First-principles data

formula  symmetry  functional  r2SCAN electronic dielectric constant
BeP2O6  C2/m  r2SCAN meta-GGA  2.03